DFT results

We ran r2SCAN+rVV10 on the (0001) surface of Sb2Te3 [R-3m] (tetradymite structure, 20.7 Å slab, relaxed in the 1×1 cell, cut between atomic planes 2.98 Å apart, with Te outermost on both sides) (remark: on a k-mesh that may miss the band edges) and found that its calculated slab band gap including surface states is 0.58 eV.
When the recoil ejection of NH from the surface of structurally rearranged amorphous Si$_3$N$_4$ surface bearing NH$_2$ and NH groups (recoil group: whole NH, direction: outward normal, N-Si bonds to surface: 2, depth of group's N below highest atom: 2.12 Å, cell: 1.16 nm², temperature: 0 K) is calculated with r2SCAN (remark: a learned potential made the glass; on a coarse k-mesh that may miss the band edges), the calculated E$_g$ (slab, before recoil) is 4.21 eV.